First-principles data

When ordered PtNiSi0.5Ge1.5 in Pm is calculated with SevenNet-0 (machine-learned potential), the ΔE_f is -0.44 eV atom⁻¹.